DFT results

reduced-density amorphous InGaZnO4 (ρ = 5.53 g cm⁻³), O vacancy holding one H (charge 0; as H on metal; the missing O was bonded to 1 In and 2 Zn; nearest metals Zn at 1.3 Å, Zn at 2.1 Å, In at 2.1 Å, Ga at 3.1 Å and Zn at 3.7 Å) by LAK on r2SCAN geometries (remark: not checked against measurements; a learned potential made the glass; it may ionize in a larger cell; this form is never the stable one in HSE06) -> standard deviation of the whole ESR pattern from In, Ga and H hyperfine splittings 422.3 mT, standard deviation of the whole ESR pattern from In, Ga and H hyperfine splittings (without the nucleus that adds most) 29.0 mT, participation ratio of the spin (as a share of a cell of about 170 atoms) 0.044